With r²SCAN, we obtain for the (010) surface of monoclinic Mg2TaN3 (C2/m, #12) (9.2-Å-thick slab) a theoretical smallest direct gap of 0.869 eV.
With r²SCAN, we obtain for the (11-20) surface of LiSrP (P63/mmc) (4.3 Å film) a theoretical smallest direct gap of 0.788 eV.
Calculations on a two-dimensional (2D) nanosheet of rhombohedral BaBi2O4 (R-3m, #166) (1 monolayer) with rVV10 yield a theoretical smallest direct gap of 3.083 eV.
With r²SCAN, we obtain for the (100) surface of Cs2HgSnTe4 (I-42m) (9.0 Å film) a theoretical smallest direct gap of 1.552 eV.